Simulation summary

Crystal & Symmetry & System & Method & Remark & Result \\
\hline
In3Al4As5Sb2 & Cm & substitutional Pb on the In site (Pb(In)) (site 2 of 3), site fraction 1/9 & SCAN & doubtful & net spin magnetic moment per cell 0.375 μ_B; maximum spin magnetic moment on a single atom 0.048 μ_B \\
BaFeO6I & P312 & neutral O vacancy (V(O)), 27 atoms/cell & rMS-RPBEl & not the ground state & net spin magnetic moment per cell 7 μ_B; maximum spin magnetic moment on a single atom 3.980 μ_B \\
KFeAgF6 & C2 & neutral F vacancy (site 3 of 3), 27-atom cell & r²SCAN+rVV10 & doubtful: the cells may be in different spin or electronic states, so their differences needn't come from the stated change & net spin magnetic moment per cell 15 μ_B \\
Sn6SiO8 & No. 216 & Re at the Sn position, dopant: Re, 8.33% & PBEsol & - & net spin magnetic moment per cell 0.998 μ_B; maximum spin magnetic moment on a single atom 0.794 μ_B \\